RPBE-D3//r²SCAN+rVV10 gives RuO$_{4}$ adsorbate on a clean GaN(10$\bar{1}$0) substrate (coverage 1.01 per nm², reacted: split into RuO3 (on Ga and N) and O (on Ga), 1 Ru-O bond opened) (remark: not checked against measurements; other products may be lower) a ΔE$_{ads}$, reactive, from the gas phase (exothermic < 0) of -1.60 eV.